{"compound": "ReOs3Ir3", "space_group": "P6_3/m", "system": "element: H", "method": "the filling of voids (a learned potential's choice of filling)", "H atoms taken up per formula unit": 6}